DFT results

crystal	space group	functional	remark	energy of mixing from Ag2HgGeS2Se2 and Ag2HgGeTe2Se2 in the C2 structure [meV/atom]
Hg2Ag4Ge2Te3SSe4	P1	HSE06	doubtful: it includes the strain energy of another functional's geometry	9.891